First-principles data

ωB97X-D3(BJ) predicts that gaseous AlOBr (name: bromooxoaluminium) has a ZPVE of 0.117 eV. r2SCAN on r2SCAN+rVV10 geometries gives a surface Hf atom (bonded to 6 O, and to N of the adsorbate; 1.8 Å below the adsorbate-free surface's top heavy atom; one of 2 alike) beside the adsorbed product of the step O-Hf(NMe2)3* + H2O → O-Hf(NMe2)2(OH)* + HNMe2 (earlier: Hf(NMe2)4 binds at O-H and loses NMe2 as HNMe2) on hydroxylated (-111) surface of monoclinic HfO2 with 2.3 terminal and 2.3 bridging OH groups per nm² (surface coverage 0.76 nm⁻²) (remark: the product may have lower forms) a ground-state partial charge on Hf from Bader analysis of 2.64 e, a Bader charge on Hf in the core-hole state, including the charge of the hole of 2.77 e and a spread of the Hf 4f7/2 initial-state shifts across like atoms (highest minus lowest) of 0.05 eV. CCSD(T)//ωB97X-D3(BJ) predicts that the gas-phase dissociation Se(OMe) → Se + OCH3 (remark: not checked against measurements) has a D_0 of 2.37 eV. B3LYP-D4/C-PCM with 12 explicit outer waters gives [Bi(C4H4O6)(H2O)5]⁺(aq) (pentagonal bipyramidal, singlet, ligand bound by 1 alcohol O and 1 carboxyl O, protonated at alcohol O and carboxyl O; ligand, in any protonation state: L-tartrate) a mean bond length from Bi to the ligand's alcohol O of 2.178 Å, an average bond distance between Bi and the carboxyl O of the ligand of 2.350 Å, a mean Bi–O(water) bond distance of 2.605 Å, a number of hydrogen bonds donated to outer-sphere water molecules of 10 and a number of H-bonds accepted from outer-shell waters of 9. binary-encounter-Bethe (BEB) theory on Hartree-Fock orbitals with an ωB97M-V threshold gives gaseous GaO(OH) (name: hydroxooxogallium) (remark: not checked against measurements) a rate coefficient for ionization by electron impact (Maxwell–Boltzmann distribution, k_BT_e = 2 eV) of 1.7e-16 m³/s, a rate coefficient for ionization by electron impact (Maxwell–Boltzmann distribution, k_BT_e = 3 eV) of 1.3e-15 m³/s, a rate coefficient for ionization by electron impact (Maxwell–Boltzmann distribution, k_BT_e = 5 eV) of 8.2e-15 m³/s and a rate coefficient for ionization by electron impact (Maxwell–Boltzmann distribution, k_BT_e = 10 eV) of 4.1e-14 m³/s. r2SCAN+rVV10 gives a Si dangling bond (backed by two Si and one O) near the interface of HfO2/SiO2 on Si(001) (0.5 Å into the Si from interface 4, the lower (001) face of Si against SiO2, total charge 0, reaction: Si-H + H2O → Si-OH + H2) (remark: one path at one site in one model; more than one step, with one saddle converged; not checked against measurements) a forward reaction barrier of 2.43 eV. PBEsol predicts that the band of the wag of CH2 bonded to C and N (mixed with the umbrella of CH3 bonded to C; 3 modes per cell) at the reacting site after the step Hf(NEtMe)4 → Hf(NEtMe)3* + NEtMe* on clean p(2×2)-reconstructed Si(100) surface with asymmetric dimers (cell area 1.2 nm²) (remark: not checked against measurements; the product may have lower forms; rough, from few k-points) has a per-cell infrared absorption intensity summed over x and y in the surface plane of 50 km/mol. RPBE//rev-vdW-DF2 gives the surface reaction CHCCHCHC_ads → CCHCHC_ads + CH_ads over Ir(111) (remark: not checked against measurements) a ΔE_r (each adsorbed species calculated separately) of -0.27 eV. r2SCAN gives vanadium-site W in VN (space group P-6m2) a partial charge on tungsten from Bader analysis of 1.68 e, a local magnetic moment on W of 0.0 μ_B, a V_rel of 3.6 Å^3, a shortest W-N interatomic distance of 2.08 Å and a shortest W-V interatomic distance of 2.67 Å. LAK on r2SCAN geometries gives a Ga atom (bonded to 4 O; 3.04 Å from the defect) at an O vacancy holding two H (charge +2; as one H on metal and a hydroxyl; the missing O was bonded to 2 In and 1 Ga; nearest metals Ga at 1.8 Å, In at 2.2 Å, In at 2.4 Å, Ga at 3.4 Å and Zn at 3.5 Å) in amorphous In-Ga-Zn oxide (In:Ga:Zn = 3:1:2) (remark: such values missed their lab check; a learned potential made the glass) a NQCC C_Q for Ga-71 of -17.2 MHz. PBE0-D3(BJ)//ωB97X-D3(BJ) predicts that gaseous Si2Br6 (name: hexabromodisilane) has an IP_vert of 9.63 eV and an adiabatic ionization energy of 9.17 eV. LAK predicts that N_O in the Mo(110)–m-HfO2(010)–Mo(110) capacitor stack (1.4 Å from the outermost atomic plane of the electrode at interface 1, coordinated by 2 Hf and 2 Mo, 9.4×10¹³ cm⁻²) (remark: one site in one model; not checked against measurements) has an E_f at the electrode's E_F (N2 and O2 molecule references) of 2.21 eV. LAK on r2SCAN geometries predicts that an In atom (neighbours O at 2.07, 2.09, 2.12 and 2.23 Å; nearest metal Ga at 2.87 Å; 1.93 Å from the defect) at an O vacancy (charge +1; the missing O was bonded to 1 In, 2 Ga and 1 Zn; nearest metals Ga at 1.8 Å, In at 1.9 Å, Ga at 2.1 Å, Zn at 2.5 Å and Zn at 3.5 Å) in amorphous In-Ga-Zn oxide (In:Ga:Zn = 1:2:1) (remark: not checked against measurements; a learned potential made the glass; the isotropic part lacks core polarization; this form is never the stable one in HSE06) has an isotropic hyperfine constant A_iso of ¹¹⁵In of 1105 MHz, an A_min(¹¹⁵In) (hyperfine principal value of smallest magnitude) of 1021 MHz, an intermediate-magnitude principal value of the ¹¹⁵In hyperfine tensor of 1028 MHz and a largest-magnitude principal value of the ¹¹⁵In hyperfine tensor of 1267 MHz. r2SCAN+rVV10 predicts that 6-atom Pd cluster on clean W2N(001) in the tetragonal β-Mo2N structure type (lowest-energy structure found, unreacted with the surface) (remark: this method missed its lab check; the slab's magnetism may be an artefact; the surface is metastable, as it has a lower form; the flat form isn't level) has a −E_form per atom of the adsorbed cluster, relative to isolated adatoms (positive = stable) of -0.14 eV, a single-atom removal energy, referenced to an isolated adatom on the surface of -0.89 eV and a cluster binding energy per atom with respect to atoms in vacuum (> 0 if bound) of 4.67 eV. LAK on r2SCAN geometries predicts that an O atom (bonded to 3 In at 2.06 to 2.11 Å) in amorphous InGaZnO_x (In/Ga/Zn molar ratio 3/2/1) (quenched, defect-free, sample ID 2) (remark: such values missed their lab check; a learned potential made the glass) has a C_Q (e²qQ/h) of ¹⁷O of 4.51 MHz. ωB97M-V//r2SCAN+rVV10 predicts that the reaction HfCp(NMe2)3 → Hf(C5H5)(NMe2)2* + NMe2* (opening one of the surface's Si-O bonds; HfCp(NMe2)3 = (cyclopentadienyl)tris(dimethylamido)hafnium) on amorphous SiO2 with 4.1 F per nm² (1.45 nm² cell) (remark: not checked against measurements; one patch of a glass that a learned potential made; the slab has a lower form) has an adsorbed-product state energy with respect to the isolated reactants of -1.70 eV. r2SCAN gives a Ga atom (bonded to 4 O at 1.81 to 1.86 Å) in a-InGaZnO4 (quenched, defect-free, sample ID 7) (remark: such values missed their lab check; a learned potential made the glass) a NQCC C_Q for Ga-71 of -12.6 MHz and an asymmetry parameter of the nuclear quadrupole interaction of 0.84. RPBE//rev-vdW-DF2 gives the CH3NH* → CH3* + NH* reaction on aluminum-terminated γ-TiAl(110) (remark: not checked against measurements) a ΔE_r (each adsorbed species calculated separately) of -0.33 eV. HSE06 gives Hf-site Bi in zircon-type HfSiO4 (lowest-energy configuration for each charge state) (remark: the supercell may bias an open shell's anisotropy; not checked against measurements) a lowest eigenvalue of the elastic dipole tensor in charge state 0 (positive for lattice expansion) of 11.1 eV, an intermediate eigenvalue of the elastic dipole tensor in charge state 0 (positive for lattice expansion) of 11.1 eV and a maximum eigenvalue of the elastic dipole tensor P_ij for q = 0 (positive = expansive) of 13.0 eV. B2GP-PLYP-D3(BJ)//ωB97X-D3(BJ) gives the gas-phase dissociative electron attachment e⁻ + Mg(OH)2 → Mg(OH) + OH⁻ (remark: not checked against measurements) a reaction threshold energy from thermochemistry at 0 K of 2.89 eV. transition-state theory on r2SCAN+rVV10 gives one NH3 molecule in amorphous SiBCN with 8 at.% H (Si28B24N54C8H10 model) (at the bottleneck window of one cell, a ring made up of 3 Si, 4 B, 1 C and 6 N, centered 1.67 Å from the nearest atom of the guest-free glass, shortest contact r(H···N) = 1.84 Å) (remark: not checked against measurements; the glass is a bond-switching model; for the intact gas, which may also react with the glass; a lower path may be missing; uncertain by an order of magnitude or more; a real film may be far more permeable) a log10 permeability coefficient (mol m⁻¹ s⁻¹ Pa⁻¹) for that cell at 200 °C, dilute gas of -34.2 and a log10 permeability coefficient (mol m⁻¹ s⁻¹ Pa⁻¹) for that cell at 400 °C, dilute gas of -28.8. a collision-limit estimate on ωB97M-V//PBE0-D3(BJ) with Lindemann falloff predicts that the gas-phase reaction Rh(EtCp)(chd) → Rh(cyclo[CH2CHCHCHCHCH])(EtCp) + H (chd: 1,3-cyclohexadiene) (remark: not checked against measurements) has a common logarithm of an upper bound to k in s⁻¹ at 300 °C, N2 bath gas at 100 Pa of -13.6. r2SCAN gives an interstitial Tl impurity in carbon-doped silicon oxide (SiCOH) with 2 CH3 per 3 Si (q = +1, mean over supercells) (remark: not checked against measurements; the glass is a bond-switching model) an energy barrier to migrate 10 Å from the most stable site of 0.82 eV. rev-vdW-DF2 gives Cu(hfac)2 adsorbed on Al-terminated θ-CuAl2(001) precovered with 3.8 CH3 per nm² (1.83 nm² cell, hfac: hexafluoroacetylacetonate) (remark: the surface itself rearranges; it may split as it lands; the search may have missed a lower arrangement of the layer) a nearest-neighbor distance from adsorbate Cu to surface Cu of 2.41 Å, a shortest Cu-Al distance (adsorbate Cu, surface Al) of 2.57 Å, a shortest O-Al distance (adsorbate O, surface Al) of 1.79 Å, a shortest C-Al distance (adsorbate C, surface Al) of 2.14 Å, a shortest F-Al distance (adsorbate F, surface Al) of 2.41 Å and a max. Cu-O bond length (adsorbate) of 2.13 Å.